DFT results

SnAuCu(001) surface (#139), 19.2 Å slab by r²SCAN (remark: doubtful: it includes the strain energy of another functional's geometry) → γ_surf 0.7 J/m^2